Calculated properties

[HISS] sapphire (alumina), carbon replacing oxygen, net spin 1 μB at charge +3 and 0 μB at charge +2 (remark: it has rearranged away from the named sites; such values missed their lab check): relaxation energy in charge state +3, from the equilibrium geometry of charge state +2 = 1.85 eV, SHR in charge state +3, from the geometry of charge state +2 = 24, effective harmonic phonon energy of the q = +3 potential energy curve in the +3/+2 configuration coordinate diagram = 71 meV, relaxation energy in charge state +2, from the equilibrium geometry of charge state +3 = 1.83 eV, SHR in charge state +2, from the geometry of charge state +3 = 24, effective harmonic phonon energy of the q = +2 potential energy curve in the +3/+2 configuration coordinate diagram = 69 meV